Computed values

- Ca₆ZrSe₈ (Fm3̄m, no. 225): HSE06 calculated widest band gap in the vicinity of the Fermi level 2.567 eV, calculated energy separation between the highest filled and lowest empty states 2.567 eV
- TiV₂MoO₁₀ (P4, no. 75), neutral O-site vacancy (next to 1 Mo), 28-atom supercell: HSE06 (remark: doubtful) calculated widest band gap in the vicinity of the Fermi level 1.307 eV
- CuAlSnSe₄ (I4̄, no. 82), Br on the Se site, 1 in every 20 substituted: r2SCAN calculated widest band gap in the vicinity of the Fermi level 0.340 eV, calculated energy separation between the highest filled and lowest empty states 0.340 eV; vs measured: undoped CuAlSnSe4 (tetragonal): band gap 1.9 eV
- WMoS3Se (Pmc21): HSE06+D3(BJ) calculated widest band gap in the vicinity of the Fermi level 1.431 eV, calculated energy separation between the highest filled and lowest empty states 1.431 eV